According to transition-state theory on r2SCAN+rVV10 (no better than guessing on published processes), the initial uptake of tricarbonyl(trimethylenemethane)ruthenium after the inhibitor (dimethylamino)trimethylsilane (100 Pa; a layer with a one-molecule gap in each cell wherever it stays) on pristine Ru(0001) compared to a-SiO2 with a surface OH density of 4.1 per nm² (P_prec = 10 Pa) (remark: this method missed its lab check on sticking probabilities; first steps on ideal surfaces, not a film's selectivity; one patch of a glass that a learned potential made; the limits are for a further step that takes 1 s or no time; the reference surface relaxed to a lower form; the slab has a lower form; this approach missed its lab check on selectivity; uptake on Ru(0001) may be too high; uptake on SiO2 is rough) has a lower limit of log10 of the uptake-rate ratio Ru(0001)/SiO2 at 250 °C of 15.7 and a maximum log10 ratio of uptake rates, Ru(0001) over SiO2, at 250 °C (upper bound) of 17.4.